First-principles data

1. HfSnO4 (Cmmm), +1.6% biaxial strain in the (010) plane: DFT (PBEsol) static εr 19.0
2. trigonal Ge₂SbScTe₅ (#156): rev-vdW-DF2 theoretical lowest direct bandgap 0.430 eV